Computed values

GGA-PBEsol predicts that ZrTaB2 (P4/mmm) (on the lattice of ZrTaC2) has an average nearest-neighbor distance ⟨d$_{NN}$⟩ of 2.267 angstrom and an average B-site bond length (6 nearest neighbors) of 2.272 angstrom.

GGA-PBE predicts that Cd$_{3}$SnSe$_{4}$ (P4/mmm, #123) has a N(E) within ~0.2 eV of E$_{F}$ of 0.153 states/eV per atom.